Computed values

Sc4CSeS2 (Imma, No. 74), Imma order with 46% unlike pairs / PET-OMAD-S (machine-learned potential) / energy relative to the Cmmm order 57.92 meV/atom
Na2PbI4 (Imma), Imma order with 46% unlike pairs / HSE06 hybrid DFT / energy relative to the Cmmm order 39.06 meV/atom
ordered Mg0.25Cd0.75O (Cmmm, No. 65), P2/m order / r2SCAN0 (remark: doubtful: it includes the strain energy of another functional's geometry) / energy relative to the Cmmm order 0.003 meV/atom
YTaBi2O8 (Imm2, No. 44) / SevenNet-0 (machine-learned potential) (remark: doubtful: the cells may differ in a second way, such as a distortion that only some of them made, so their differences needn't come from the stated change) / energy relative to the Cmmm order -12.48 meV/atom
ordered Cs0.5Rb0.5F2 (C2/m, No. 12) / RPA@r2SCAN (remark: doubtful: the k-mesh, or the interpolation on it, may be too coarse) / energy relative to the Cmmm order 64.22 meV/atom
ordered PbS0.25Se0.25Te0.5 (P2/m, No. 10) / r2SCAN meta-GGA / energy relative to the Cmmm order -42.61 meV/atom
Ga2SbAs (Imm2) / r2SCAN meta-GGA (remark: doubtful: a label or description may not fit the structure that was computed) / energy relative to the Cmmm order 17.79 meV/atom
GaTaO4 (Imm2, No. 44) / HSE06 hybrid DFT / energy relative to the Cmmm order 34.22 meV/atom